[r²SCAN] Ni3AsS in Pmc21: interband ε2 (3 eV) = 11, interband ε2 (5 eV) = 4.6
[r2SCAN+rVV10] BiGeKS4 in P21/c: calculated least direct gap = 2.19 eV, calculated band gap with spin-orbit coupling = 1.74 eV